Q: What does PBEsol give for Ge7C in Amm2?
A: The DOS within ~0.2 eV of EF is 0.145 states/eV per atom.

Task: estimate the revPBE result for BaFe2ZrO6 in P4/mmm.
Answer: DOS within ~0.2 eV of EF 0.529 states/eV per atom, spin polarization P close to the Fermi level -63.28 % and maximum local spin moment 2.334 μ_B

Q: What does r2SCAN give for MnFe2 in P-3m1 (-3% biaxial strain in the (0001) plane, other dimensions held)?
A: The DOS within ~0.2 eV of EF is 0.828 states/eV per atom, the spin polarization P close to the Fermi level is 50.88 % and the maximum local spin moment is 2.361 μ_B.

Q: What does PBE give for RuNiGe4 in R-3m, #166?
A: The DOS within ~0.2 eV of EF is 0.474 states/eV per atom.

Task: estimate the LDA result for Ba2VNbO6 in P4/mmm, #123.
Answer: DOS within ~0.2 eV of EF 0.339 states/eV per atom

Q: What does WC give for Ta2NbN3 in P-62m, #189?
A: The DOS within ~0.2 eV of EF is 0.127 states/eV per atom.

Task: estimate the LDA result for ZrTaN2 in P-6m2, #187 (under uniaxial strain of -2.25% in the [11-20] direction).
Answer: DOS within ~0.2 eV of EF 0.327 states/eV per atom, mean carrier speed at the Fermi energy 4.723 10⁵ m/s, elastic strain energy 8.639 meV per atom and uniaxial stress (tension positive) -11.54 GPa

Task: estimate the LDA result for W4GaAlC2 in P-6m2, #187 (under uniaxial strain of +0.5% in the [0001] direction).
Answer: DOS within ~0.2 eV of EF 0.556 states/eV per atom